Calculated properties

formula	space group	system	method	remark	result	experimental value
a shorted capacitor of tetragonal (P4mm) KNbO3 (001) between Al(001) electrodes	-	17 cation planes thick, ending in NbO2, fcc Al strained to fit the film, abrupt single-domain model, planes counted from the interface that the polarization points away from	r2SCAN+rVV10	not checked against measurements	density of states at the Fermi level in cation plane 13 0.27 per eV per cation; density of states at the Fermi level in cation plane 14 0.0038 per eV per cation; density of states at the Fermi level in cation plane 15 0.23 per eV per cation; density of states at the Fermi level in cation plane 16 0.0075 per eV per cation; density of states at the Fermi level in cation plane 17 0.59 per eV per cation	-
gaseous Al(hfac)	-	name: (hexafluoroacetylacetonato)aluminium	ωB97X-D3(BJ)	-	Al-O distance (center to ligand) 1.948 Å; O-Al-O angle 86 degrees	-
4H-SiC	#186	substitutional Cd impurity at the Si site, 4H, hexagonal silicon site, -2 charge state, defect density 1e20 cm⁻³, electron-phonon scattering neglected, isotropic average	PBEsol (partly with r2SCAN force constants) + T-matrix and Boltzmann transport	the same calculation in r2SCAN missed its lab check on dopants that give free carriers; the defect's scattering is probably a little low; from a small supercell, whose images affect the defect strongly	reduction of the lattice thermal conductivity at 300 K 64 %; added thermal resistivity at 300 K 4.2 m K/kW	-
clean (100) face of silicon with p(2×2)-ordered buckled dimers	-	band of the antisymmetric C-H stretch of CH3 bonded to Si (6 modes per cell) at the reacting site after the step SiMe3Cl → SiMe3* + Cl*, 1.2 nm² supercell	rev-vdW-DF2	the product may have lower forms	mean length of the stretching bonds 1.104 Å	-
Si DB backed by three Si atoms near the Si(001)/HfO2 interface	-	0.7 Å from the bottom HfO2/Si(001) interface (interface 2), on the Si side	hybrid DFT (HSE06)	one site in one model; this method missed its lab check	isotropic Si-29 hyperfine coupling of the atom with the most spin (charge state 0) -123.8 MHz	-
alpha-quartz SiO2	#154	Ir interstitial defect, spin state with total moment 0 μB for defect charge +3 and 1 μB for defect charge +2, metastable form of the defect at charge +2	DD-r2SCAN	a lower electronic state was found; an unsure charge correction; such values missed their lab check	vertical emission energy if radiative (electron capture at charge +3) 7.08 eV; vertical photoionization energy (hole release from charge +3) 3.50 eV	-
IrF4 on the (111) surface of iridium	-	-	rev-vdW-DF2	this method missed its lab check	adsorption energy (negative if bound) -2.69 eV; formation energy (against Ir(s), HF(g) and H2(g)) 2.10 eV	-
low-density non-crystalline InGaZnO4 (mass density 5.53 g/cm³)	-	Zn atom (bonded to 4 O at 1.90 to 2.10 Å), melt-quench model no. 8, without defects	DFT (r2SCAN)	such values missed their lab check; a learned potential made the glass	quadrupole coupling C_Q of ⁶⁷Zn 24.7 MHz; field-gradient asymmetry η 0.44	-
monoclinic (P21/c) HfO2 with Ca on 6.25% of the cation sites and compensating vacancies on 3.12% of the O sites	-	stress-free, one quasi-random Hf30Ca2O62 cell	r2SCAN+rVV10	not checked against measurements	Hill bulk modulus 204 GPa; Hill shear modulus 94 GPa	-
bare RuAl(110)	-	C atom (in CO; bonded to O, and to 2 Ru and Al of the surface) of reacted Cr(CO)6 (split into C5CrO5 (on Al and Ru) and CO (on Al and Ru)), coverage 1.00 per nm²	r2SCAN+rVV10	other products may be lower	bond length C-O 1.18 Å; shortest bond length C-Ru (to the surface) 1.97 Å; longest bond length C-Ru (to the surface) 2.13 Å; bond length C-Al (to the surface) 2.31 Å; height above the adsorbate-free surface's top heavy atom 1.5 Å	-
Si:HfO2, tetragonal P42/nmc, 6.25% cation-site substitution with 3.12% O-site vacancies that are not charge-compensated	-	fully relaxed, single Hf30Si2O62 SQS	DFT (LDA)	not checked against measurements; the tetragonal cell is distorted, and is tetragonal only on average	calculated band gap (counting any defect levels) 1.01 eV	-
Al4Ca	I4/mmm	randomly placed Al atoms on Ca sites, 6.0 per 100 lattice sites, or 30% of the Ca sites, atoms at rest, averaged over directions	PBEsol + Kubo-Greenwood	not checked against measurements; the lattice partly rebuilt itself on relaxing; a cell changed shape, which a film might not allow	residual resistivity 59.5 μΩ cm; residual resistivity per defect concentration 9.9 μΩ cm per % of sites	-
a-Si2N2O with NH2, OH and NH surface densities of 1.7, 3.4 and 3.4 nm⁻²	-	SiHCl3 adsorbed, 1.18 nm² surface unit cell	r2SCAN+rVV10	not checked against measurements; includes a surface proton's move; one patch of a glass that a learned potential made; the slab has a lower form	molecular adsorption energy (negative if bound) -0.54 eV	-
HfZrO4	#4	substitutional Si impurity at the O site, ordered alloy, Wyckoff position 2a, neighbors: 2 Zr + 1 Hf + 1 O, mean distance 2.21 Å	hybrid DFT (HSE06)	-	distance from the Si atom to its nearest neighbour, O (charge 0) 1.79 Å; displacement of the Si atom from the lattice site (charge 0) 0.91 Å; distance from the Si atom to its nearest neighbour, Zr (charge -2) 2.39 Å; displacement of the Si atom from the lattice site (charge -2) 0.78 Å	-
aqueous conversion of [Te(C3H2O4)(OH)5]⁻ (octahedral, singlet, ligand bound by 1 carboxyl O) to [TeO(C3H2O4)(OH)3]⁻ (octahedral, singlet, ligand bound by 2 carboxyl O)	-	balanced by liquid water; ligand, in any protonation state: malonate	r2SCAN-D4/SMD//B3LYP-D4 with no outer waters	not checked against measurements	standard Gibbs energy change at 25 °C 9.7 kJ/mol	-
cubic Laves phase TiCr2	-	-	DFT (r2SCAN)	-	lattice constant a 6.8222 Å	a = 6.932 Å (C15)